First-principles data

Si, platinum–selenium complex (Pt(Si)–Se(Si)), charge +1, spin 1/2, about C1 symmetry, nucleus: Si with 1 Pt at 2.32 Å and 3 Si at 2.33 to 2.41 Å, 2.32 Å from the atom with the most spin by HSE06 hybrid DFT (remark: sensitive to the k-mesh) => local spin population from Voronoi analysis 0.098 electrons, spin-up minus spin-down s occupation in the atom's PAW sphere 0.006 electrons, p-orbital spin population in the atom's PAW sphere 0.028 electrons, integrated d spin density inside the atomic PAW sphere 0.003 electrons
monoclinic HfO2 (#14), magnesium–silicon complex (Mg(Hf)–Si(Hf)), charge -1, spin 1/2, about C1 symmetry, nucleus: Hf with 7 O at 2.00 to 2.26 Å, 2.2 Å from the atom with the most spin by HSE06 hybrid DFT (remark: this charge is never the stable one) => local spin population from Voronoi analysis -0.015 electrons, spin-up minus spin-down s occupation in the atom's PAW sphere -0.001 electrons, p-orbital spin population in the atom's PAW sphere -0.001 electrons, integrated d spin density inside the atomic PAW sphere -0.014 electrons
β-SiC, nitrogen–vacancy complex (N(C)–V(Si)), 3C polytype, charge -1, spin 1, about C3v symmetry, nucleus: Si with 4 C at 1.87 to 1.89 Å, 4.64 Å from the atom with the most spin, mean of 3 alike by HSE06 hybrid DFT => local spin population from Voronoi analysis 0.003 electrons, p-orbital spin population in the atom's PAW sphere 0.002 electrons, integrated d spin density inside the atomic PAW sphere 0.001 electrons